gallium dichloride (GaCl$_2$) (No. 52)
functional: hybrid DFT (HSE06)
formation energy: -1.13 eV per atom
expt.: formation enthalpy -168.2 kcal/mol for Ga2Cl4, or -1.216 eV/atom